Simulation summary

- Si(100)(2×1) with two Br atoms per dimer (one on each Si), etch step (*Si)SiBr3 + Cl2(g) → *SiCl + SiBr3Cl(g) (Cl2 breaking the last Si-Si back bond; once the site has reacted with 2 Br2), simulation cell of 1.18 nm²: RPBE//r2SCAN+rVV10 (remark: not checked against measurements; includes the strain of a crowded layer; may include the relief of strain in an etched pit) ΣE(isolated products) − ΣE(isolated reactants) -6.46 eV
- F transfer to the surface (WOF4* → WOF3* + F*) on the Si-terminated (112) slab of tetragonal WSi2 with a preadsorbed O layer of 12.1 atoms nm⁻², in-plane cell area 1.24 nm²: optB88-vdW//rev-vdW-DF2 (remark: this method puts whole depositions too far uphill; the surface itself rearranges; an adsorbed state may be short-lived; it may split as it lands; the layer rearranges into a higher form than its reference, and a lower one may exist; may include a further rebuilding of the surface) reaction energy relative to isolated adsorbed species, without coadsorbate interactions -0.62 eV